Calculated properties

Q: What does PBE+U give for Cs₂F₁₂Mn₃Si [R3̄m]?
A: The net magnetic moment is 0.28 μB/atom.

Task: estimate the DFT (PBE) result for O₄TiV [Cm] (+1% uniaxial deformation along [010]).
Answer: net magnetic moment 0.17 μB/atom